- amorphous SiO2 with 4.1 Si-CH3 per nm², C atom (in C2H4O; bonded to 3 H and C) of reacted MeCHO (turned into C3H7O (with CH3 from the slab, on Si)), coverage 0.69 per nm²: HSE06 ΔSCF on r²SCAN+rVV10 geometries (remark: not checked against measurements; one small patch, and a learned potential made the glass; other products may be lower) core-level C 1s binding-energy shift (relative to C bonded to 3 H and C in gaseous MeCHO) -1.89 eV
- 0.25 ML O(hcp)/Ru(0001)-(2×2), C atom (bonded to F and 2 C, and to Ru of the surface; one of 2 alike) of intact adsorbed hexafluorobutadiene, coverage 0.99 per nm²: RPBE ΔSCF on r²SCAN+rVV10 geometries (remark: not checked against measurements; at best metastable, as a reacted form is lower; a bond of the surface opens) core-level C 1s binding-energy shift (relative to C bonded to 2 C and F in gaseous C4F6, after adding the adsorbate-free surface's work function) -2.83 eV